Computed values

r2SCAN+rVV10//rev-vdW-DF2 gives HBr adsorbed on N-terminated ε-TaN(10-11) (remark: the same calculation in rev-vdW-DF2 missed its lab check on binding energies) a G_ads (harmonic), 10 Pa, 200 °C of 0.12 eV, a G_ads (harmonic), 10 Pa, 300 °C of 0.34 eV and a G_ads (harmonic), 10 Pa, 400 °C of 0.55 eV.

r2SCAN+rVV10 gives one Pb atom on free-standing monolayer h-BN with a six-atom hole (one ring) whose 6 rim atoms each carry one H (where it lands) (remark: this method missed its lab check) an atom–sheet distance, measured from the sheet's mid-plane of 2.62 Å.

harmonic transition-state theory on RPBE//rev-vdW-DF2 predicts that the reaction CH2NH* → CH2N* + H* on Si-terminated HfSi(210) (axes b < c < a) has a log10 of the forward rate constant in s⁻¹ at 200 °C of 3.2, a log10 of the forward rate constant in s⁻¹ at 300 °C of 5.0, a log10 of the forward rate constant in s⁻¹ at 400 °C of 6.3, a log10 k_b (s⁻¹ per site, unit coverages) at 300 °C of 2.7 and a log10 of the reactive sticking coefficient at 300 °C of -4.3.

DFT-r2SCAN gives a Ga atom (neighbours O at 1.79, 1.84, 1.87 and 1.89 Å; nearest metal Zn at 2.90 Å; 4.47 Å from the defect) at an O vacancy (charge +1; the missing O was bonded to 1 Ga and 2 Zn; nearest metals Ga at 1.8 Å, Zn at 2.1 Å, Zn at 2.1 Å, Zn at 3.2 Å and Zn at 3.5 Å) in melt-quenched amorphous InGaZnO4 (quench rate 3 K/ps) (remark: not checked against measurements; a learned potential made the glass; this method's Ga and In couplings were 30 to 70% too small in two measured radicals; the isotropic part lacks core polarization; this form is never the stable one in HSE06) a ⁶⁹Ga isotropic hyperfine coupling constant of 69.5 MHz, a ⁶⁹Ga principal hyperfine coupling (smallest in magnitude) of 66.2 MHz, a ⁶⁹Ga hyperfine principal value (intermediate in magnitude) of 66.4 MHz and a largest-magnitude ⁶⁹Ga A-tensor principal component of 76.1 MHz.

r2SCAN + a Boltzmann size-effect model predicts that L12 scandium trialuminide (No. 221) ((111) top surface, current along [10-1], single crystal with fully diffuse surfaces) (remark: not checked against measurements; its bulk resistivity comes from a calculation that missed its lab check) has a square-wire resistivity at 295 K and 5 nm linewidth of 27.2 micro-ohm cm, a square-wire resistivity at 295 K and 10 nm linewidth of 17.0 micro-ohm cm and a square-wire resistivity at 295 K and 20 nm linewidth of 11.7 micro-ohm cm.

scalar-relativistic r2SCAN predicts that the Hf + Pt system (two neutral atoms in free space) (lowest electronic state found, the interaction energy over the bare nuclei's repulsion) (remark: not checked against measurements; lacks spin-orbit coupling, which matters here) has a Coulomb screening function at an internuclear distance of 1.8 Å of -1.92e-05 and a Coulomb screening function at an internuclear distance of 2 Å of -0.000117.

PBEsol on r2SCAN+rVV10 geometries gives Mg_Ga at the 180° (21-30) domain wall in wurtzite GaN (an IDB* with a kink every 2½ cells, whose step moves those kinks, charge -1, one defect per 87 Å² of wall) (remark: not checked against measurements; uncorrected for its images' field, which can attract the wall) an energy barrier for the domain wall to step through the defect in the easier direction of 1.014 eV, a barrier to the wall stepping through the defect in the less favorable direction of 1.018 eV, a ΔE_barrier for the DW to pass the defect, overall, easier direction of 1.181 eV and a ΔE_barrier for the DW to pass the defect, overall, harder direction of 1.238 eV.

CCSD(T)//PBE0-D3(BJ) predicts that the gas-phase reaction VCl4 → VCl3 + Cl (remark: the program warned about an electronic state) has a ΔH_diss(298 K) of the bond of 312.9 kJ/mol.

HISS predicts that interstitial H near the interface of amorphous Al2O3 on amorphous InGaZnO4 (4.5 Å into the amorphous InGaZnO4 from interface 1, bonded to 1 O at charge +1, bonded to 1 Ga at charge -1, Fermi level at the VBM of amorphous InGaZnO4, against H2 molecules) (remark: one site in one model; not checked against measurements) has a formation energy (q = -1) of 3.59 eV.

rev-vdW-DF2 predicts that a 4-layer stack of InSe in AbbA BccB CaaC BccB stacking (sites lettered from the bottom, anions in capitals) (remark: not checked against measurements) has an a (fixed at the monolayer value) of 4.035 Å, an interlayer adhesion energy per interface of 15.87 meV/Å^2, a ΔV (top vacuum − bottom vacuum) of -6.5 mV and an out-of-plane 2D polarisation (positive upwards) of -0.058 pC/m.

r2SCAN-D4/SMD//B3LYP-D4 predicts that the aqueous cleavage of the Si-Si bond of SiF-Si at a corner of a ten-atom cage cut from silicon and capped with H, as on a (111) face (a cluster model of silicon) by water (3 further explicit waters, in pure water, associative path) (remark: this method missed its lab check; the change with temperature is unreliable; a lower path may exist) has a log10 of the per-bond transition state theory rate in s⁻¹ at 80 °C in pure H2O of -3.5 and a log10 of the per-bond transition state theory rate in s⁻¹ at 160 °C in pure H2O of -2.0.

PBEsol ΔSCF on r2SCAN+rVV10 geometries gives a C atom (bonded to 2 H, N and C; C-N 1.50 Å, C-C 1.52 Å) of intact adsorbed Hf(NEtMe)4 on OH-terminated amorphous SiO2 (4.1 OH nm⁻²) (coverage 0.69 per nm²) (remark: not checked against measurements; one small patch, and a learned potential made the glass; the surface is metastable, as it has a lower form; at best metastable, as a reacted form is lower) a C 1s binding energy shift relative to C bonded to 2 H, N and C in gas-phase Hf(NEtMe)4 of 0.58 eV.

DFT-r2SCAN gives cubic zinc-blende GaN with 25% of the cations substituted by Mg and 25% by Hf (stress-free, one quasi-random Ga24Mg12Hf12N48 cell) (remark: the same calculation in HSE06 missed its lab check) a calculated energy gap (counting any defect levels) of 1.99 eV.

HISS + transition-state theory with a kT/h prefactor gives oxygen vacancy near the a-SiO2/a-InGaZnO4 interface (model 2) (6.4 Å into the amorphous InGaZnO4 from interface 2, total charge 0, reaction: the O vacancy + H2 → 2 H on its cations) (remark: one path at one site in one model; an end point may not be fully relaxed; more than one step, with one saddle converged; not checked against measurements) a log10(k_reverse [s⁻¹]) at 125 °C, incl. ZPE of -0.4 and a log10(k_reverse [s⁻¹]) at 400 °C, incl. ZPE of 5.2.

B2GP-PLYP-D3(BJ)//ωB97X-D3(BJ) predicts that the gas-phase dissociative electron attachment e⁻ + GeMe2Et → GeMe2 + C2H5⁻ (remark: not checked against measurements; a structure keeps a stray imaginary mode) has a thermochemical threshold at 0 K of 2.24 eV.

Measurements on HfN (Fm-3m) find a formation enthalpy of -368.84 kJ/mol (298 K). DFT-r2SCAN gives HfN (Fm-3m) a formation enthalpy of -1.92 eV atom⁻¹.

LDA on r2SCAN+rVV10 geometries predicts that a shorted metal-ferroelectric-metal structure of Pca2_1 Hf0.5Zr0.5O2(111) with Ru(0001) as top and bottom electrodes (6 cation planes thick, ordered alloy, hcp Ru strained to fit the film, abrupt single-domain model, polarization counted from cubic fluorite, with Y in place of all the outermost cations and 1/2 O removed for each outermost cation at its top interface) (remark: not checked against measurements; such voltages were far off in lab checks, mostly with the wrong sign) has a built-in bias from the top-minus-bottom electron barrier difference at zero electric displacement of 0.40 V.

r2SCAN + T-matrix and Boltzmann transport gives a Pd atom occupying a Ga lattice site in gallium monoarsenide (GaAs) (charge -1, no free-carrier scattering, 1e20 defects/cm³) (remark: this method missed its lab check on dopants that give free carriers; the defect's scattering is probably a little low; rough, as its electronic state depends on the k-points; rough, as an atom is too loosely held to be harmonic; sensitive to a small gap between the defect's levels) a κ_lat at room temperature with the defect modeled as a pure force-constant perturbation of 19.8 W/mK.

DFT-r2SCAN predicts that an interstitial O2 molecule in amorphous In-Ga-Zn oxide (In:Ga:Zn = 2:1:3) (at a site beside a void where it rests at charge 0 as a triplet O2 molecule, with O bonded to Zn at 2.32 Å, and O bonded to Zn at 2.35 Å) (remark: a learned potential made the glass; not checked against measurements, and a related check on crystals missed; one site in one model) has a double acceptor level (-/2-) below E_c of 0.73 eV.

harmonic transition-state theory on optB88-vdW//rev-vdW-DF2 predicts that *MoO2Br2 → *MoOBr2 + *O on t-MoSi2(112) (tetragonal phase, Si-terminated) (remark: the same calculation in rev-vdW-DF2 missed its lab check on barriers) has a log10 of the forward rate constant in s⁻¹ at 200 °C of 8.9, a log10 of the forward rate constant in s⁻¹ at 300 °C of 9.6, a log10 of the forward rate constant in s⁻¹ at 400 °C of 10.0, a log10 k_b (s⁻¹ per site, unit coverages) at 300 °C of 5.3 and a log10 of the reactive sticking coefficient at 300 °C of 0.0.

DFT-r2SCAN gives an O atom (bonded to 1 In and 3 Zn; 3.27 Å from the defect) at interstitial H (charge -1; as a hydroxyl; nearest metals Zn at 2.4 Å, Zn at 2.6 Å, Zn at 2.6 Å, Ga at 2.7 Å and In at 2.7 Å) in a-In–Ga–Zn–O with cation ratio In:Ga:Zn = 1:1:4 (remark: such values missed their lab check; a learned potential made the glass; the structure isn't a minimum in HSE06; it may ionize in a larger cell; metals trap two of the electrons, and in HSE06 such forms are almost never as stable as charge +1) a ¹⁷O quadrupole coupling C_Q (eQV_zz/h) of 3.18 MHz and a η (EFG) of 0.43.

r2SCAN with half a core hole gives an O atom (neighbours In at 2.10 Å (which has 6 O), In at 2.11 Å (6 O), In at 2.13 Å (6 O)) in amorphous In2O3 (defect-free, quenched sample 1, 1 eV broadening, energy scale calibrated to ZnO's measured peak) (remark: not checked against measurements; a learned potential made the glass) a X-ray absorption cross-section σ at O K-edge peak 1 of 4 of 1.04 Mb, an O K-edge XANES peak height (absolute cross section, 2nd of 4 peaks) of 0.93 Mb, an absolute height of the 3rd of 4 oxygen K-edge absorption peaks of 0.72 Mb and an O K-edge XAS peak cross-section (peak 4 of 4) of 0.79 Mb.

PBE0-D3(BJ)/SMD//B3LYP-D4 gives Ge-Si bond breaking by OH⁻(aq) in SiGe modeled as a Ge(GeH3)(SiH3)(OH)-SiH3 cluster (3 further explicit waters, etchant at 1 mol/L, associative path) (remark: this method missed its lab check; the change with temperature is unreliable; ωB97M-V's barriers for Ge and SiGe are far above those from measured etch rates) a log10(k_Eyring/s⁻¹) per bond at 80 °C with 1 mol/L etchant of -1.5.

r2SCAN+rVV10 gives an unsupported 8-cation-layer HfO2 (110) slab cleaved from the tetragonal P42/nmc phase (indexed on a 3.6 × 3.6 × 5.2 Å cell, in-plane lattice relaxed, with areas as cut, bare) (remark: not checked against measurements) a lower principal in-plane strain from the bulk's lattice (positive if tensile) of -2.05 %, a higher principal in-plane strain from the bulk's lattice (positive if tensile) of -0.51 % and an energy gained by relaxing the in-plane lattice of 17.0 meV per cation.